Calculated properties

a-Mg0.9Er0.1O1.05 gate dielectric on Si
functional: dielectric-dependent PBE0
remark: a learned potential made the glass; this method failed its lab check; 4f levels left out
theoretical Eg,ins: 5.728 eV

a-La0.7Al0.3O1.5 gate dielectric on 4H-SiC
functional: dielectric-dependent PBE0
remark: a learned potential made the glass
theoretical Eg,ins: 5.506 eV

amorphous Si0.6Ge0.4O1.45N0.36 on GaN
functional: dielectric-dependent PBE0
remark: a learned potential made the glass
theoretical Eg,ins: 6.299 eV

amorphous Sc0.6Y0.4O1.5 on monolayer MoS2
functional: dielectric-dependent PBE0
remark: a learned potential made the glass; this method failed its lab check
theoretical Eg,ins: 5.811 eV

a-Be0.7La0.3O1.15 gate dielectric on 4H-SiC
functional: dielectric-dependent PBE0
remark: a learned potential made the glass
theoretical Eg,ins: 6.578 eV

amorphous Si0.7La0.3O1.85 on 4H-SiC
functional: dielectric-dependent PBE0
remark: a learned potential made the glass
theoretical Eg,ins: 7.902 eV

amorphous Sr0.6Si0.4O1.4 on Si
functional: dielectric-dependent PBE0
remark: a learned potential made the glass; this method failed its lab check
theoretical Eg,ins: 6.369 eV

a-Si0.7Mg0.3O1.7 gate dielectric on SiGe
functional: dielectric-dependent PBE0
remark: a learned potential made the glass; this method failed its lab check
theoretical Eg,ins: 8.444 eV

a-Si0.7Nd0.3O1.85 gate dielectric on 4H-SiC
functional: dielectric-dependent PBE0
remark: a learned potential made the glass; 4f levels left out
theoretical Eg,ins: 7.793 eV

a-Zr0.6Hf0.4O1.22N0.52 gate dielectric on 4H-SiC
functional: dielectric-dependent PBE0
remark: a learned potential made the glass
theoretical Eg,ins: 3.941 eV

amorphous Sc0.9Ti0.1O1.55 on 4H-SiC
functional: dielectric-dependent PBE0
remark: a learned potential made the glass
theoretical Eg,ins: 5.872 eV

a-Hf2Y2O7 gate dielectric on InP
functional: dielectric-dependent PBE0
remark: a learned potential made the glass; this method failed its lab check
theoretical Eg,ins: 6.184 eV

a-B0.8P0.2O1.7 gate dielectric on single-layer WS2
functional: dielectric-dependent PBE0
remark: a learned potential made the glass; this method failed its lab check
theoretical Eg,ins: 9.999 eV

a-Nb0.9Ga0.1O2.4 gate dielectric on 4H-SiC
functional: dielectric-dependent PBE0
remark: a learned potential made the glass
theoretical Eg,ins: 5.408 eV

a-Zr0.9Sc0.1O1.95 gate dielectric on GaN
functional: dielectric-dependent PBE0
remark: a learned potential made the glass
theoretical Eg,ins: 5.620 eV

a-SrO gate dielectric on GaN
functional: dielectric-dependent PBE0
remark: a learned potential made the glass
theoretical Eg,ins: 4.125 eV